## BiTeF (P63mc, No. 186)
LDA results
computed band gap: 1.11 eV

## Ag3TeF (R3, No. 146)
PBEsol results
θD from elastic constants: 154.4 K

## In2TiAlSb2P2 (P1, No. 1)
MS1 results
remark: doubtful: the gap is so narrow that the bands may be crossed or inverted
computed band gap: 0.14 eV

## Hg2Ge2Sb3As (C2, No. 5)
r²SCAN results
lowest zone-centre optic mode frequency (negative when imaginary): 18.41 cm⁻¹

## Cd3ZnTe3S (Pmm2), +1% uniaxial strain along [001]
PET-OMat-S (machine-learned potential) results
volume per atom: 31.8 Å³/atom

## Al3Au4Zn (P4/mmm, No. 123)
rSCAN results
D(E) averaged from about 0.2 eV below to about 0.2 eV above EF: 0.229 states/eV per atom

## Fe2CoNiPd4P4 (I-42m, No. 121), +4.5% shear strain between [100] and [001]
PBEsol results
D(E) averaged from about 0.4 eV below to about 0.4 eV above EF: 0.394 states/eV per atom
strain energy: 3.994 meV/atom
τ: 2.373 GPa

## Cs2RbTlCl4 (I4/mmm, No. 139)
r²SCAN results
volume per atom: 39.0 Å³/atom